Computed values

| compound | system | method | remark | result |
|---|---|---|---|---|
| molybdenum-doped SnO2 (space group P42/mnm) with 4.17% of the tin substituted (1.1×10²¹ dopant atoms/cm³) | neutral dopants on a regular lattice, r2SCAN cell of the dopant-free crystal, SOC off | r²SCAN | the same calculation in HSE06 missed its lab check; dopant states pin the Fermi level, so the carrier count is an estimate | Fermi level above the valence band edge 2.205 eV; rise of the absorption edge 0.456 eV |
| tantalum-doped SnO2 (space group P42/mnm) with 4.17% of the tin substituted (1.1×10²¹ dopant atoms/cm³) | neutral dopants on a regular lattice, r2SCAN cell of the dopant-free crystal, SOC off | TASK on r2SCAN geometries | the same calculation in HSE06 missed its lab check; the Fermi level is uncertain | Fermi level above the valence band edge 3.925 eV; rise of the absorption edge 1.467 eV |
| R3m InGaZnO4 with 11.1% of the Zn atoms replaced by Si (1.4×10²¹ cm⁻³) | Ga and Zn ordered into separate layers, periodic impurities in the neutral charge state, lattice vectors from r2SCAN before doping, SOC off | LAK on r2SCAN geometries | the same calculation in HSE06 missed its lab check | Fermi level above the valence band edge 3.857 eV; rise of the absorption edge 1.882 eV; optical effective mass of the electrons 0.637 m_e; unscreened plasma energy 2.43 eV |
| Ta-doped β-Ga2O3 (C2/m, 1.67% of Ga sites substituted, 6.3×10²⁰ cm⁻³) | periodic supercell, dopant charge state q = 0, site next to 6 O, undoped r2SCAN cell parameters, SOC not included | TASK on r2SCAN geometries | the same calculation in HSE06 missed its lab check | Fermi level above the valence band edge 4.847 eV; rise of the absorption edge 0.795 eV; optical effective mass of the electrons 0.422 m_e; unscreened plasma energy 1.44 eV |
| P42/mnm phase of SnO2 in which antimony substitutes for 2.08% of the tin atoms (5.7×10²⁰ dopants per cm³) | neutral dopants on a regular lattice, r2SCAN cell of the dopant-free crystal, SOC off | TASK on r2SCAN geometries | the same calculation in HSE06 missed its lab check | Fermi level above the valence band edge 3.364 eV; rise of the absorption edge 0.840 eV; optical effective mass of the electrons 0.361 m_e; unscreened plasma energy 1.48 eV |
| Nb-substituted R3m InGaZnO4 (Ga-site fraction 6.25%, dopant density 7.7×10²⁰ cm⁻³) | crystalline, separate Ga and Zn layers, periodic dopants (q = 0, site sym. m), undoped r2SCAN cell, w/o SOC | TASK on r2SCAN geometries | the same calculation in HSE06 missed its lab check; another form is close in energy, and other methods may prefer it | Fermi level above the valence band edge 3.602 eV; rise of the absorption edge 0.932 eV; optical effective mass of the electrons 0.409 m_e; unscreened plasma energy 1.61 eV |
| InP (F-43m) with Si replacing 3.12% of the In atoms (6.1×10²⁰ cm⁻³) | neutral dopants in a periodic supercell, lattice constants fixed at the undoped r2SCAN+rVV10 values, without SOC | HSE06 on r2SCAN geometries | this method missed its lab check; the Fermi level is uncertain; the sampled k-points may miss some valleys | Fermi level above the valence band edge 2.302 eV; rise of the absorption edge 1.013 eV |
| R3m InGaZnO4 with 25% of the In atoms replaced by Zr (3.1×10²¹ cm⁻³) | Ga and Zn ordered into separate layers, periodic impurities in the neutral charge state, lattice vectors from r2SCAN before doping, SOC off | TASK on r2SCAN geometries | the same calculation in HSE06 missed its lab check; the Fermi level is uncertain | Fermi level above the valence band edge 4.474 eV; rise of the absorption edge 1.812 eV |